1. an adlayer of chd on Rh(211), 1.78 nm² cell, chd: 1,3-cyclohexadiene: RPBE//rev-vdW-DF2 (remark: not checked against measurements; lies above a mixture of thinner and denser layers in rev-vdW-DF2) E_ads per adsorbate at 2.8 nm⁻² (average, negative = bound) -0.41 eV
2. an adlayer of CH3 on Ru(10-11), 0.93 nm² cell: RPBE//rev-vdW-DF2 (remark: at best metastable in rev-vdW-DF2; a forced packing, past saturation) E_ads per adsorbate at 11.9 nm⁻² (average, negative = bound) -0.87 eV, E_ads per adsorbate at 13.0 nm⁻² (average, negative = bound) -0.68 eV
3. NO on W(110), cell cross-section 1.14 nm^2: RPBE//rev-vdW-DF2 (remark: at best metastable in rev-vdW-DF2) E_ads per adsorbate at 0.9 nm⁻² (average, negative = bound) -3.01 eV, E_ads per adsorbate at 3.5 nm⁻² (average, negative = bound) -3.00 eV, E_ads per adsorbate at 5.3 nm⁻² (average, negative = bound) -2.93 eV, E_ads per adsorbate at 17.6 nm⁻² (average, negative = bound) -1.21 eV
4. an adlayer of chd on Ru/Si-terminated CsCl-type RuSi(110), 1.7 nm² cell, chd: 1,3-cyclohexadiene: rev-vdW-DF2 (remark: not checked against measurements; at best metastable in rev-vdW-DF2; a forced packing, past saturation) E_ads per adsorbate at 4.1 nm⁻² (average, negative = bound) -0.27 eV
5. layer of adsorbed CO on β-Mo2N(001) with mixed Mo/N termination, cell cross-section 1.08 nm^2: rev-vdW-DF2 (remark: not checked against measurements) E_ads per adsorbate at 0.9 nm⁻² (average, negative = bound) -2.04 eV, E_ads per adsorbate at 3.7 nm⁻² (average, negative = bound) -1.93 eV, E_ads per adsorbate at 5.6 nm⁻² (average, negative = bound) -1.74 eV, E_ads per adsorbate at 9.3 nm⁻² (average, negative = bound) -1.61 eV, E_ads per adsorbate at 11.1 nm⁻² (average, negative = bound) -1.54 eV, E_ads per adsorbate at 12.0 nm⁻² (average, negative = bound) -1.42 eV
6. an adlayer of NH3 on Si-terminated C54-TiSi2(111), 1.36 nm² cell: optB88-vdW//rev-vdW-DF2 (remark: not checked against measurements; the surface itself rearranges; at best metastable in rev-vdW-DF2; a forced packing, past saturation) E_ads per adsorbate at 5.1 nm⁻² (average, negative = bound) -0.25 eV
7. NO on Mo(321), cell cross-section 1.11 nm^2: RPBE//rev-vdW-DF2 (remark: at best metastable in rev-vdW-DF2) E_ads per adsorbate at 0.9 nm⁻² (average, negative = bound) -2.79 eV, E_ads per adsorbate at 3.6 nm⁻² (average, negative = bound) -2.93 eV
8. an adlayer of AlCl on Al-terminated RuAl(100), 1.07 nm² cell: r2SCAN+rVV10//rev-vdW-DF2 (remark: not checked against measurements) E_ads per adsorbate at 0.9 nm⁻² (average, negative = bound) -1.57 eV, E_ads per adsorbate at 3.7 nm⁻² (average, negative = bound) -2.57 eV, E_ads per adsorbate at 4.7 nm⁻² (average, negative = bound) -2.59 eV, E_ads per adsorbate at 5.6 nm⁻² (average, negative = bound) -2.49 eV, E_ads per adsorbate at 6.5 nm⁻² (average, negative = bound) -2.46 eV, E_ads per adsorbate at 8.4 nm⁻² (average, negative = bound) -2.25 eV
9. layer of adsorbed CO on the Si-terminated IrSi(011) slab (axes labelled so that b < a < c), cell cross-section 1.57 nm^2: rev-vdW-DF2 (remark: not checked against measurements; the surface itself rearranges; a forced packing, past saturation) E_ads per adsorbate at 14.0 nm⁻² (average, negative = bound) -0.67 eV
10. layer of NO adsorbed on the silicon-terminated (10-11) face of hexagonal-phase MoSi2, cell cross-section 1.07 nm^2: rev-vdW-DF2 (remark: not checked against measurements; the surface itself rearranges; at best metastable in rev-vdW-DF2; a structure isn't fully relaxed) E_ads per adsorbate at 10.3 nm⁻² (average, negative = bound) -1.71 eV
11. CO on Ni(111), cell cross-section 0.85 nm^2: r2SCAN+rVV10//rev-vdW-DF2 (remark: not checked against measurements) E_ads per adsorbate at 1.2 nm⁻² (average, negative = bound) -2.03 eV, E_ads per adsorbate at 4.7 nm⁻² (average, negative = bound) -2.04 eV, E_ads per adsorbate at 7.1 nm⁻² (average, negative = bound) -2.06 eV, E_ads per adsorbate at 9.4 nm⁻² (average, negative = bound) -2.07 eV, E_ads per adsorbate at 11.8 nm⁻² (average, negative = bound) -1.89 eV, E_ads per adsorbate at 14.2 nm⁻² (average, negative = bound) -1.70 eV
12. overlayer of AlCl on Al-terminated Al3Ta(110), cell cross-section 1.4 nm^2: rev-vdW-DF2 (remark: not checked against measurements; at best metastable in rev-vdW-DF2) E_ads per adsorbate at 0.7 nm⁻² (average, negative = bound) -1.48 eV, E_ads per adsorbate at 7.2 nm⁻² (average, negative = bound) -1.91 eV, E_ads per adsorbate at 10.8 nm⁻² (average, negative = bound) -1.70 eV, E_ads per adsorbate at 11.5 nm⁻² (average, negative = bound) -1.58 eV